First-principles data

MoOCl₄(g) + 2 HCOOH(g) = Mo(s) + 2 CO₂(g) + (1/2) O₂(g) + 4 HCl(g)
functional: rev-vdW-DF2
remark: this method missed its lab check, putting depositions too far uphill
E_elec(products) − E_elec(reactants): 3.25 eV
reaction Gibbs energy at 200 °C with all gaseous species at partial pressures of 1 bar: 0.74 eV
reaction Gibbs energy at 300 °C with all gaseous species at partial pressures of 1 bar: 0.30 eV
reaction Gibbs energy at 400 °C with all gaseous species at partial pressures of 1 bar: -0.14 eV